r2SCAN run on wurtzite aluminum nitride in #186, vacancy-sulfur pair (V(Al)–S(N)), lowest formation energy configuration for each q (remark: not checked against measurements) finished: charge-state transition level (-/2-) referenced to the VBM = 1.99 eV, pressure coefficient of ε(-1/-2) − EV = 5 meV/GPa, pressure dependence of the (-1/-2) level depth below EC, d(EC − ET)/dP = 37 meV/GPa
r2SCAN run on Ga-Zn-O in the amorphous phase (Ga:Zn at. ratio 1:2), H atom (neighbours Ga at 1.64 Å (which has 3 O), Zn at 1.94 Å (3 O); nearest O at 2.82 and 2.85 Å) at an O vacancy holding one H (charge +1; as H on metal; the missing O was bonded to 1 Ga and 3 Zn; nearest metals Ga at 1.8 Å, Zn at 2.0 Å, Zn at 2.3 Å, Zn at 3.1 Å and Ga at 3.4 Å) (remark: such values missed their lab check, which had only other elements; a learned potential made the glass; includes a lasting rearrangement of the glass) finished: C_Q(²H) = 0.064 MHz, quadrupolar asymmetry = 0.24
ωB97M-V/C-PCM//B3LYP-D4 run on aqueous-phase scission of the titanium–oxygen bond in Ti(OH)₃-OTi(OH)₃ (a molecular model for TiO₂) by H₃PO₄, 2 extra explicit H2O, [etchant] = 1 M, incoming ligand coordinates to the metal first (remark: this method missed its lab check; the change with temperature is unreliable; B3LYP-D4 and ωB97M-V disagree, so the saddle may be misplaced; the metal has fewer neighbors than in many solids, so may react far more easily than its film; the metal may hold too few waters; ωB97M-V's barriers on metals are below measured ones; forms with a further bridge, which can be much lower, were left out) finished: log10(k_Eyring/s⁻¹) per bond at 80 °C with 1 mol/L etchant = 5.4, log10(k_Eyring/s⁻¹) per bond at 160 °C with 1 mol/L etchant = 6.9
G0W0@ωB97X-D3(BJ)//ωB97X-D3(BJ) run on gaseous Ge(OH)(iPr-amd), name: (N,N'-diisopropylacetamidinato)(hydroxo)germanium finished: binding energy of the occupied level numbered 19 from the HOMO, degenerate sets counted once = 18.0 eV, binding energy of the occupied level numbered 20 from the HOMO, degenerate sets counted once = 19.0 eV